Simulation summary

Within r2SCAN, Re3MoO12 [P4/mmm] is found to have a mean density of states in a window of roughly ±0.4 eV centred on EF of 0.202 states/eV per atom.
Within AM05, neutral v_Ti in TiVO4 [Cmmm] (supercell size: 24 atoms) (remark: doubtful: the average over energy may be far from the value at the Fermi level itself, and can even change the other way) is found to have a mean density of states in a window of roughly ±0.4 eV centred on EF of 0.060 states/eV per atom.
A neutral Ta vacancy (next to 3 Ge and 7 Si) in Ta2W2Ge3Si5 [Pm] (24-atom cell) was studied in AM05, where its mean density of states in a window of roughly ±0.4 eV centred on EF equals 0.319 states/eV per atom.
Ta_W (site 2 of 4) in W4Re3 [I4mm] (Ta doping level: 5%) was studied in vdW-DF-cx, where its mean density of states in a window of roughly ±0.4 eV centred on EF equals 0.716 states/eV per atom.
Within PBE, Sb_W in W2MoNbS8 [P-6m2] (1-in-6 replacement) is found to have a mean density of states in a window of roughly ±0.4 eV centred on EF of 0.263 states/eV per atom.
Within rev-vdW-DF2, TiPtSe2Te2 [P-3m1] is found to have a mean density of states in a window of roughly ±0.4 eV centred on EF of 0.588 states/eV per atom, a spin polarization near EF of 20.53 % and a largest atomic spin magnetic moment of 0.269 μ_B.
Within PBE, Ge substituting for Al (8-fold site) in TiCo2Al2 [I4mm] (10% Ge) is found to have a mean density of states in a window of roughly ±0.4 eV centred on EF of 0.783 states/eV per atom.
Cu_Pt (site 3 of 4) in Pt2PbO4 [P-1] (1-in-8 replacement) was studied in PBEsol, where its mean density of states in a window of roughly ±0.4 eV centred on EF equals 0.349 states/eV per atom.
Al_Cu in Ni2Cu2N [P4/mmm] (Al doping level: 12.5%) was studied in PBEsol (remark: doubtful), where its mean density of states in a window of roughly ±0.4 eV centred on EF equals 0.517 states/eV per atom.
Within PBEsol, neutral V_Ge (site 3 of 3) in Si2CGe [Pm] (supercell size: 24 atoms) is found to have a mean density of states in a window of roughly ±0.4 eV centred on EF of 0.171 states/eV per atom.
Within r2SCAN, Sb_Si in Ti2SiGe [Pmma] (Sb doping level: 12.5%) is found to have a mean density of states in a window of roughly ±0.4 eV centred on EF of 0.531 states/eV per atom.
Bi_Nb (site 1 of 5) in Ta3Nb5N8 [Pm] (1-in-10 replacement) was studied in optB88-vdW, where its mean density of states in a window of roughly ±0.4 eV centred on EF equals 0.233 states/eV per atom.
Within PBEsol, F_N in Ti2CN [R-3m] (1-in-7 replacement) is found to have a mean density of states in a window of roughly ±0.4 eV centred on EF of 0.327 states/eV per atom.
TaNb3Al12 [Pmmm] was studied in r2SCAN, where its mean density of states in a window of roughly ±0.4 eV centred on EF equals 0.133 states/eV per atom.
Au_Ni in face-centered cubic nickel (1-in-27 replacement) was studied in WC, where its mean density of states in a window of roughly ±0.4 eV centred on EF equals 1.501 states/eV per atom, its spin polarization near EF equals -65.56 %, its total magnetic moment per cell equals 16.39 μ_B and its largest atomic spin magnetic moment equals 0.681 μ_B.
Within PBEsol, neutral V_Pt in CsCl-type PtAl (supercell size: 32 atoms) is found to have a mean density of states in a window of roughly ±0.4 eV centred on EF of 0.364 states/eV per atom.
Neutral Li_i in HfNbO4 [P-4m2] (supercell size: 24 atoms) was studied in PBE (remark: doubtful), where its mean density of states in a window of roughly ±0.4 eV centred on EF equals 0.585 states/eV per atom.
A neutral Te vacancy (6-fold site) in In3Te4 [R-3m] (28-atom cell) was studied in LDA, where its mean density of states in a window of roughly ±0.4 eV centred on EF equals 0.312 states/eV per atom.
Within PBE, HfZrMn4 [P63mc] is found to have a mean density of states in a window of roughly ±0.4 eV centred on EF of 1.228 states/eV per atom, a spin polarization near EF of 15.45 % and a largest atomic spin magnetic moment of 0.976 μ_B.
Within optB88-vdW, HfTa3Nb2N6 [Cm] is found to have a mean density of states in a window of roughly ±0.4 eV centred on EF of 0.311 states/eV per atom.
A 2D slab of TiSSe was studied in PBEsol (remark: doubtful), where its mean density of states in a window of roughly ±0.4 eV centred on EF equals 0.241 states/eV per atom.
Within PBEsol, a neutral H interstitial in Rb [Im-3m] (32-atom cell) is found to have a mean density of states in a window of roughly ±0.4 eV centred on EF of 0.843 states/eV per atom.
Within PBE, neutral V_Ni in CoNiAl2 [P4/mmm] (supercell size: 32 atoms) is found to have a mean density of states in a window of roughly ±0.4 eV centred on EF of 0.462 states/eV per atom, a spin polarization near EF of 12.94 %, a total magnetic moment per cell of 3.993 μ_B and a largest atomic spin magnetic moment of 0.557 μ_B.
Neutral H_i in NbTi3O8 [Cmmm] (supercell size: 24 atoms) was studied in r2SCAN, where its mean density of states in a window of roughly ±0.4 eV centred on EF equals 0.386 states/eV per atom.